Task: estimate the DFT (PBEsol) result for the point defect Mg_Na in NaBiTe₂ (sodium bismuth telluride) (#160) (12.5% Mg).
Answer: cell length a 5.232 angstrom, lattice constant c 19.58 angstrom, avg. dopant–NN distance (4 neighbors) 2.809 angstrom and per-atom volume change ΔV/V0 -3.002 %